Calculated properties

At the HSE06 level, Ba2LaTaO6 in No. 12 shows a G_Hill of 47.91 GPa, a VRH Young's modulus of 128.3 GPa, a ν_H of 0.339, a longitudinal wave velocity of the polycrystalline aggregate of 5.248 km s⁻¹, a shear sound speed (polycrystalline) of 2.591 km s⁻¹ and a Debye temperature from elastic constants of 343.2 K.
According to HSE06+D3, H3SeBr in R3m has a G_Hill of 6.66 GPa, a VRH Young's modulus of 16.94 GPa, a second-order elastic constant C11 of 32.27 GPa, a second-order elastic constant C12 of 12.33 GPa, a second-order elastic constant C13 of 10.63 GPa and a second-order elastic constant C33 of 9.30 GPa.
According to PET-OMat-S (machine-learned potential), CaMgLa4Se6 in No. 10 has a G_Hill of 28.32 GPa, a VRH Young's modulus of 72.97 GPa, a highest Gamma-point phonon wavenumber of the calculated cell of 202.4 cm^-1, a ν_H of 0.288, a longitudinal wave velocity of the polycrystalline aggregate of 4.123 km s⁻¹ and a shear sound speed (polycrystalline) of 2.248 km s⁻¹.
According to SevenNet-0 (machine-learned potential), FeNi2Pt4 in No. 71 has a G_Hill of 63.45 GPa, a VRH Young's modulus of 173.5 GPa, a highest Gamma-point phonon wavenumber of the calculated cell of 193.7 cm^-1, a ΔH_mix relative to FeNi6 (Immm) and FePt6 (Immm) of -82.11 meV/atom, a ν_H of 0.367 and a longitudinal wave velocity of the polycrystalline aggregate of 4.294 km s⁻¹.
According to MACE-MPA-0 (machine-learned potential), strontium metasilicate in No. 33 has a G_Hill of 19.85 GPa, a VRH Young's modulus of 54.02 GPa, a ν_H of 0.361, a longitudinal wave velocity of the polycrystalline aggregate of 5.432 km s⁻¹, a shear sound speed (polycrystalline) of 2.535 km s⁻¹ and a Debye temperature from elastic constants of 326.7 K.
According to SevenNet-l3i5 (machine-learned potential), HfNb7C6Si2 in No. 156 has a G_Hill of 106.5 GPa, a VRH Young's modulus of 272.5 GPa, a second-order elastic constant C11 of 350.6 GPa, a second-order elastic constant C12 of 139.9 GPa, a second-order elastic constant C13 of 151.6 GPa and a second-order elastic constant C33 of 272.5 GPa.
At the EAM (force field) level, Ta2Pd in P4/nmm shows a G_Hill of 54.24 GPa, a VRH Young's modulus of 147.5 GPa, a second-order elastic constant C11 of 217.2 GPa, a second-order elastic constant C12 of 157.7 GPa, a second-order elastic constant C13 of 156.2 GPa and a second-order elastic constant C33 of 207.6 GPa.
At the MACE-MPA-0 (machine-learned potential) level, AlInO3 in C2/m shows a G_Hill of 64.91 GPa, a VRH Young's modulus of 168.9 GPa, a highest Gamma-point phonon wavenumber of the calculated cell of 752.0 cm^-1, a ν_H of 0.301, a longitudinal wave velocity of the polycrystalline aggregate of 6.639 km s⁻¹ and a shear sound speed (polycrystalline) of 3.542 km s⁻¹.
At the PBEsol level, zinc tellurite in No. 62 shows a G_Hill of 48.71 GPa, a VRH Young's modulus of 126.5 GPa, a ν_H of 0.298, a longitudinal wave velocity of the polycrystalline aggregate of 5.014 km s⁻¹, a shear sound speed (polycrystalline) of 2.690 km s⁻¹ and a Debye temperature from elastic constants of 391.8 K.
According to PET-MAD-S 1.6 (machine-learned potential), Cs2RbKCd4Sb4 in C2/m has a G_Hill of 16.50 GPa, a VRH Young's modulus of 39.89 GPa, a highest Gamma-point phonon wavenumber of the calculated cell of 161.2 cm^-1, a ΔH_mix relative to CsKCd2Sb2 (P-3m1) and CsRbCd2Sb2 (P-3m1) of 1.685 meV/atom, a ν_H of 0.209 and a longitudinal wave velocity of the polycrystalline aggregate of 3.059 km s⁻¹.
According to MACE-MPA-0 (machine-learned potential), Ta3V3Pt2 in R32 has a G_Hill of 101.0 GPa, a VRH Young's modulus of 265.9 GPa, a highest Gamma-point phonon wavenumber of the calculated cell of 228.3 cm^-1, a ΔH_mix relative to V3Pt (Pm-3n) and Ta3Pt (Pm-3n) of -5.443 meV/atom, a ν_H of 0.316 and a longitudinal wave velocity of the polycrystalline aggregate of 5.136 km s⁻¹.
According to MACE-MPA-0 (machine-learned potential), LiAgMn2TiSe6 in No. 149 has a G_Hill of 13.50 GPa, a VRH Young's modulus of 36.95 GPa, a highest Gamma-point phonon wavenumber of the calculated cell of 268.6 cm^-1, a ΔH_mix relative to Ag2Mn2TiSe6 (P-31m) and Li2Mn2TiSe6 (P-31m) of -2.179 meV/atom, a ν_H of 0.368 and a longitudinal wave velocity of the polycrystalline aggregate of 3.446 km s⁻¹.
At the PET-OMAD-S (machine-learned potential) level, AgSnBi in No. 107 shows a G_Hill of 9.16 GPa, a VRH Young's modulus of 26.17 GPa, a second-order elastic constant C11 of 82.19 GPa, a second-order elastic constant C12 of 57.20 GPa, a second-order elastic constant C13 of 50.70 GPa and a second-order elastic constant C33 of 68.76 GPa.
According to PET-OMAD-S (machine-learned potential), Sn2GeTe3Se in Cm has a G_Hill of 17.80 GPa, a VRH Young's modulus of 45.89 GPa, a highest Gamma-point phonon wavenumber of the calculated cell of 182.2 cm^-1, a ΔH_mix relative to Sn2GeTe4 (C2/m) and Sn2GeSe4 (C2/m) of -0.068 meV/atom, a ν_H of 0.289 and a longitudinal wave velocity of the polycrystalline aggregate of 3.076 km s⁻¹.
According to r2SCAN, K2MgZrSe3S in No. 6 has a G_Hill of 26.70 GPa, a VRH Young's modulus of 66.72 GPa, a ΔH_mix relative to K2MgZrS4 (P2/m) and K2MgZrSe4 (P2/m) of 1.396 meV/atom, a ν_H of 0.249, a longitudinal wave velocity of the polycrystalline aggregate of 4.603 km s⁻¹ and a shear sound speed (polycrystalline) of 2.660 km s⁻¹.
At the rev-vdW-DF2 level, chalcopyrite cadmium tin arsenide shows a G_Hill of 21.18 GPa, a VRH Young's modulus of 55.28 GPa, a second-order elastic constant C11 of 65.88 GPa, a second-order elastic constant C12 of 38.70 GPa, a second-order elastic constant C13 of 38.02 GPa and a second-order elastic constant C33 of 64.48 GPa. In the lab, it shows a Young's modulus of 75.3 GPa.
According to MACE-MPA-0 (machine-learned potential), Hf2PdAu3 in No. 99 has a G_Hill of 48.51 GPa, a VRH Young's modulus of 132.9 GPa, a second-order elastic constant C11 of 183.2 GPa, a second-order elastic constant C12 of 164.5 GPa, a second-order elastic constant C13 of 132.3 GPa and a second-order elastic constant C33 of 344.4 GPa.
According to MACE-MPA-0 (machine-learned potential), SrMgZn in No. 129 has a G_Hill of 13.71 GPa, a VRH Young's modulus of 35.09 GPa, a second-order elastic constant C11 of 36.69 GPa, a second-order elastic constant C12 of 23.03 GPa, a second-order elastic constant C13 of 21.17 GPa and a second-order elastic constant C33 of 34.82 GPa.
At the PET-OMat-S (machine-learned potential) level, Sr6AlSb2 in No. 189 shows a G_Hill of 16.45 GPa, a VRH Young's modulus of 41.06 GPa, a second-order elastic constant C11 of 47.81 GPa, a second-order elastic constant C12 of 20.88 GPa, a second-order elastic constant C13 of 16.22 GPa and a second-order elastic constant C33 of 42.92 GPa.
At the PET-OMAD-S (machine-learned potential) level, Sc3IrRh2Sn3 in No. 189 shows a G_Hill of 46.07 GPa, a VRH Young's modulus of 123.2 GPa, a second-order elastic constant C11 of 205.9 GPa, a second-order elastic constant C12 of 110.6 GPa, a second-order elastic constant C13 of 108.6 GPa and a second-order elastic constant C33 of 122.3 GPa.
At the PET-MAD-S 1.6 (machine-learned potential) level, Zr10ZnCdPb6 in No. 162 shows a G_Hill of 55.85 GPa, a VRH Young's modulus of 139.0 GPa, a highest Gamma-point phonon wavenumber of the calculated cell of 210.5 cm^-1, a ΔH_mix relative to Zr5CdPb3 (P63/mcm) and Zr5ZnPb3 (P63/mcm) of 3.084 meV/atom, a ν_H of 0.245 and a longitudinal wave velocity of the polycrystalline aggregate of 4.152 km s⁻¹.
According to PET-OMat-S (machine-learned potential), LuInSc2Tl4Se8 in No. 12 has a G_Hill of 21.55 GPa, a VRH Young's modulus of 55.06 GPa, a highest Gamma-point phonon wavenumber of the calculated cell of 218.8 cm^-1, a ΔH_mix relative to LuScTl2Se4 (P2/m) and InScTl2Se4 (P2/m) of 5.228 meV/atom, a ν_H of 0.278 and a longitudinal wave velocity of the polycrystalline aggregate of 3.189 km s⁻¹.
At the PET-OMat-S (machine-learned potential) level, Ga2AlPAs2 in No. 44 shows a G_Hill of 41.23 GPa, a VRH Young's modulus of 102.6 GPa, a ν_H of 0.244, a Vickers hardness (empirical model) of 6.225 GPa, a longitudinal wave velocity of the polycrystalline aggregate of 5.364 km s⁻¹ and a shear sound speed (polycrystalline) of 3.122 km s⁻¹.
According to MACE-MPA-0 (machine-learned potential), Hf2CrIr in No. 123 has a G_Hill of 66.01 GPa, a VRH Young's modulus of 173.2 GPa, a second-order elastic constant C11 of 245.0 GPa, a second-order elastic constant C12 of 125.4 GPa, a second-order elastic constant C13 of 103.8 GPa and a second-order elastic constant C33 of 230.9 GPa.